Calculated properties

α-cristobalite SiO2(101) with 4.9 single silanols per nm², band of the bend of OH bonded to Si (the 3rd highest in wavenumber of 3 such; one mode per cell) at the reacting site after the step O-SiH2I* + H2O → O-SiH2(OH)* + HI (earlier: SiH2I2 binds at O-H and loses I as HI), 1.6 nm² cell by PBEsol (remark: not checked against measurements; the product may have lower forms) => integrated IR absorption intensity per cell, polarised along the surface normal 18 km/mol
hydroxyl-terminated α-Al2O3(0001) (15.3 μ-OH/nm²), band of the bend of OH bonded to two Al and Hf (the higher in wavenumber of 2 such; one mode per cell) at the reacting site after the step O-H* + HfI4 → O-HfI3* + HI, computational cell 1.4 nm² in area by PBEsol (remark: not checked against measurements; the product may have lower forms) => integrated IR absorption intensity per cell, polarised along the surface normal 73 km/mol
Si(100)-(2×1):H,NH2 (one of each per dimer, NH2 at the same end of every dimer in a row), band of the Si-N stretch of NH bonded to Hf and Si (one mode per cell) at the reacting site after the step N-H* + HfCl4 → N-HfCl3* + HCl, computational cell 1.2 nm² in area by PBEsol (remark: not checked against measurements; the product may have lower forms) => integrated IR absorption intensity per cell, polarised along the surface normal 50 km/mol
β-Si3N4(0001) surface terminated with 6.0 NH2 and 6.0 NH per nm², band of the antisymmetric N-H stretch of hydrogen-bonded NH2 bonded to Si (the lower in wavenumber of 2 such; 3 modes per cell) at the reacting site after the step N-MoF5* + NH3 → N-MoF4(NH2)* + HF (earlier: MoF6 binds at N-H and loses F as HF; one surface proton had also moved), computational cell 1.5 nm² in area by r2SCAN+rVV10 (remark: not checked against measurements; the product may have lower forms) => integrated IR absorption intensity per cell, polarised along the surface normal 31 km/mol
Ge(100)-(2×1)-H phase with all dimers doubly occupied as H–Ge–Ge–H, band of the Hf-N stretch of N bonded to two C and Hf (mixed with the rock of CH3 bonded to N; the lower in wavenumber of 2 such; one mode per cell) at the reacting site after the step Ge-H* + Hf(NEtMe)4 → Ge-Hf(NEtMe)3* + HNEtMe, computational cell 1.3 nm² in area by PBEsol (remark: not checked against measurements; the product may have lower forms; rough, from few k-points) => integrated IR absorption intensity per cell, summed over both in-plane polarisations 22 km/mol
bare Ru(0001), band of the umbrella of CH3 bonded to O (one mode per cell) at the reacting site before the step OMe* + H* → MeOH (earlier: MeOH dissociates at a bond to H), 1.0 nm² cell by rev-vdW-DF2 (remark: not checked against measurements) => integrated IR absorption intensity per cell, polarised along the surface normal 0.5 km/mol